Computed values

Formula & Space group & Functional & Result \\
\hline
LuTa3O9 & P21/m & DFT-r2SCAN & calculated min. direct gap 4.06 eV; calculated E$_{gap}$ with SO coupling 3.88 eV \\
barium gadolinium platinum oxide BaGd$_2$PtO$_5$ & No. 127 & DFT-r2SCAN & E above hull 0.0 meV atom⁻¹; E$_{coh}$ 6.23 eV per atom; density 9.31 g/cc; formation enthalpy with spin-orbit coupling -2.895 eV per atom \\
CrO$_8$P$_2$ & No. 15 & DFT-r2SCAN & Cr-projected mean phonon frequency 338 cm^-1; P-projected mean phonon frequency 616 cm^-1; O-projected mean phonon frequency 512 cm^-1 \\
RbY(SeO3)Cl2 & P-1 & DFT-r2SCAN & low-frequency dielectric constant 7.1 \\